Computed values

r2SCAN gives Pb₇Cu₈NiHo₈ in #42 a formation energy of -0.41 eV per atom.
PET-MAD, on structures that it relaxed and DFT didn't predicts that a (01-12)-oriented surface of Ni₂O₃ in #167 (remark: on (01−12), next to Ni and O) has a barrier to splitting gaseous H2 by a learned potential, which relaxed the structures of 0.60 eV, a transition-state energy for splitting H2 by a learned potential, which relaxed the structures of 0.60 eV and an energy of H2's fragments side by side by a learned potential, which relaxed the structures of -0.53 eV.
r²SCAN+rVV10 predicts that a (230)-oriented surface of AlCd₂AgS₄ in #31 (remark: perhaps lowered by a distortion) has a surface energy of 0.57 J/m².
r2SCAN gives Mo₂GdKO₈ in #60 a shear modulus of 18 GPa and a Young's modulus of 46 GPa.
r²SCAN+rVV10 gives Pd₃Sr₂Sb₃ in #71 a formation energy of -0.89 eV per atom.
r²SCAN+rVV10 gives CuIn5Te8 in C2 a volume of 34.1 Å³ per atom.
HSEsol predicts that Ni₇CuS₁₆ in #2 (remark: the magnetic order is undecided) has a largest atomic moment of 1.46 μB and a magnetisation of 0.03 T.
r2SCAN gives Ga₂GeO₅ in #63 (temperature: 300, carriers: electrons, doping: 19) a ratio of the best axis's peak power factor with electrons at 300 K by AMSET to the worst axis's at that doping of 1.0, a peak figure of merit with electrons at 300 K for an assumed lattice of 0.08, an electrons' deformation potential of 10.2 eV, an electronic permittivity, as AMSET was given it of 3.7, a static permittivity, as AMSET was given it of 18.6 and a polar phonon's effective energy of 63 meV.
r2SCAN gives PrPt2 in Fd-3m a density of 14.93 g/cm³, an energy above competing phases of -56 meV/atom and a states at Fermi level of 0.26 per eV per atom.
r2SCAN predicts that NbPt2Cu in Pmmn has a bulk modulus of 242 GPa.
r2SCAN gives HfMg₂Sc₂ in #194 a shear modulus of 22 GPa and a Young's modulus of 57 GPa.
r2SCAN gives Cs₃BAs₂ in #15 a shear modulus of 6 GPa and a Young's modulus of 17 GPa.